[ωB97X-D3(BJ)] gaseous RuCpCl(CO)2⁺, doublet, cation of: dicarbonylchloro(cyclopentadienyl)ruthenium: C-Ru-Cp angle = 125 degrees, Cl-Ru-Cp angle = 125 degrees